DFT results

[DFT-PBE] CoNiSi₂ (P4/mmm, #123): density of states within about 0.2 eV of the Fermi level = 0.532 states/eV per atom, mean Fermi velocity = 4.096 10⁵ m/s
[AM05] β-CoAl, +1% isotropic strain within the (110) plane: density of states within about 0.2 eV of the Fermi level = 0.439 states/eV per atom, mean Fermi velocity = 3.177 10⁵ m/s, energy relative to the unstrained cell = 2.869 meV/atom, mean in-plane stress, positive in tension = 4.028 GPa
[DFT-r2SCAN] SrSbP (P4/nmm), +2.4% biaxial strain in the (001) plane (remark: doubtful: the k-mesh, or the interpolation on it, may be too coarse): density of states within about 0.2 eV of the Fermi level = 0.107 states/eV per atom
[DFT-PBE] Fe2CoPd2Ni3 (Pmm2): density of states within about 0.2 eV of the Fermi level = 0.730 states/eV per atom, spin polarisation near the Fermi level = -60.01 %, largest spin moment on one atom = 3.050 μB
[r²SCAN+rVV10] 1T-VTe2 (P-3m1): density of states within about 0.2 eV of the Fermi level = 0.645 states/eV per atom, mean Fermi velocity = 2.652 10⁵ m/s, spin polarisation near the Fermi level = 72.32 %, largest spin moment on one atom = 1.509 μB
[TPSS] TiW (Cmmm, #65): density of states within about 0.2 eV of the Fermi level = 1.381 states/eV per atom, mean Fermi velocity = 4.002 10⁵ m/s
[DFT-PBE] ScTe₂Sb₃Se (R3m, #160), -2% isotropic strain within the (101̄0) plane (remark: doubtful): density of states within about 0.2 eV of the Fermi level = 0.180 states/eV per atom
[DFT-r2SCAN] ordered Au₃Sn₀.₅Ge₀.₅ (Pmm2, #25): density of states within about 0.2 eV of the Fermi level = 0.256 states/eV per atom
[DFT-PBE] ZrWN₂ (P6̄m2, #187), uniaxially strained by +2% along [0001]: density of states within about 0.2 eV of the Fermi level = 0.159 states/eV per atom, mean Fermi velocity = 2.945 10⁵ m/s, energy relative to the unstrained cell = 5.041 meV/atom, uniaxial stress, positive in tension = 7.737 GPa
[DFT (LDA)] La₂Hg (P6₃/mmc, #194), in the La₂In lattice: density of states within about 0.2 eV of the Fermi level = 1.456 states/eV per atom
[DFT-PBEsol] LaRe₂SiC (Cmcm, #63): density of states within about 0.2 eV of the Fermi level = 0.491 states/eV per atom
[WC] Ag₃Cu₃Sn₂ (Pm, #6): density of states within about 0.2 eV of the Fermi level = 0.253 states/eV per atom
[DFT-PBEsol] SrPbRu₂O₆ (Amm2, #38), +2.4% isotropic strain within the (001) plane: density of states within about 0.2 eV of the Fermi level = 0.535 states/eV per atom, energy relative to the unstrained cell = 13.38 meV/atom, mean in-plane stress, positive in tension = 7.644 GPa
[DFT-PBE] W₄Ta (R3̄m, #166): density of states within about 0.2 eV of the Fermi level = 0.396 states/eV per atom
[DFT-r2SCAN] Zr₄CdAlC₂ (P6̄m2, #187), +1.5% isotropic strain within the (0001) plane: density of states within about 0.2 eV of the Fermi level = 0.518 states/eV per atom
[DFT-PBE] ordered Ta₀.₂Nb₀.₈C (P6̄m2, #187), in the TaNb₄N₅ lattice: density of states within about 0.2 eV of the Fermi level = 0.738 states/eV per atom
[DFT (LDA)] ZrNi2 (Fd-3m): density of states within about 0.2 eV of the Fermi level = 1.017 states/eV per atom
[DFT-r2SCAN] In₃Te₂S (P3̄m1, #164), +1.5% isotropic strain within the (0001) plane: density of states within about 0.2 eV of the Fermi level = 0.430 states/eV per atom, energy relative to the unstrained cell = 2.515 meV/atom, mean in-plane stress, positive in tension = 1.000 GPa
[DFT-PBE] RuCoNi2Al4 (R-3m), +0.8% biaxial strain in the (0001) plane: density of states within about 0.2 eV of the Fermi level = 0.469 states/eV per atom, spin polarisation near the Fermi level = 10.81 %, largest spin moment on one atom = 0.775 μB, energy relative to the unstrained cell = 1.684 meV/atom, mean in-plane stress, positive in tension = 2.863 GPa
[DFT-PBE] Ru₇Co (Im3̄m, #229), in the Fe₇Co lattice: density of states within about 0.2 eV of the Fermi level = 1.490 states/eV per atom, spin polarisation near the Fermi level = -4.73 %, largest spin moment on one atom = 1.094 μB
[DFT-PBE] Sr₂TiRuO₆ (I4/m, #87), +1% biaxial (001) strain at constant perpendicular cell length: density of states within about 0.2 eV of the Fermi level = 0.249 states/eV per atom, spin polarisation near the Fermi level = -82.29 %, largest spin moment on one atom = 1.375 μB, energy relative to the unstrained cell = 2.619 meV/atom, mean in-plane stress, positive in tension = 3.704 GPa
[DFT-PBE] TiAl (P6̄m2, #187), -3% isotropic strain within the (0001) plane: density of states within about 0.2 eV of the Fermi level = 1.079 states/eV per atom, mean Fermi velocity = 3.190 10⁵ m/s, energy relative to the unstrained cell = 19.57 meV/atom, mean in-plane stress, positive in tension = -7.005 GPa
[DFT-PBE] TiFe3O6 (R3): density of states within about 0.2 eV of the Fermi level = 0.609 states/eV per atom, spin polarisation near the Fermi level = -58.26 %, largest spin moment on one atom = 3.603 μB
[PBE+D3] CuZnCl₄ (P4̄m2, #115): density of states within about 0.2 eV of the Fermi level = 0.581 states/eV per atom, spin polarisation near the Fermi level = -58.79 %, largest spin moment on one atom = 0.497 μB